| Crystal | Symmetry | Method | Remark | Energy of mixing from BN and BP in the F-43m structure [meV/atom] |
|---|---|---|---|---|
| B4P3N | P-43m | DFT-LDA | doubtful: it includes the strain energy of another functional's geometry | 348.0 |